Computed values

According to HSE06 ΔSCF on r2SCAN+rVV10 geometries, a Zr atom (in C12H34N4Zr; bonded to 4 N, and to O of the surface) of reacted Zr(NEtMe)4 (turned into C12H34N4Zr (with H2 from the slab, on O)) on OH-terminated amorphous SiO2 (4.1 OH nm⁻²) (coverage 0.69 per nm²) (remark: its lab check passed, but had no case like this; one small patch, and a learned potential made the glass; the surface is metastable, as it has a lower form; its calibration, in a metal, may not carry over; other products may be lower; less sure for a transition metal in a compound) has a Zr 3d5/2 binding energy (referenced to the vacuum level of the adsorbate-free surface, calibrated to one measured line) of 187.06 eV. At the PBEsol ΔSCF on r2SCAN+rVV10 geometries level, a surface Zr atom (bonded to 6 O, and to N of the adsorbate; 1.0 Å below the adsorbate-free surface's top heavy atom) beside intact adsorbed SiMe2(NMe2)2 on clean m-ZrO2(-111) (coverage 0.75 per nm²) (remark: its lab check passed, but had no case like this; its calibration, in a metal, may not carry over; less sure for a transition metal in a compound) shows a Zr 3d5/2 binding energy (referenced to the vacuum level of the adsorbate-free surface, calibrated to one measured line) of 186.56 eV.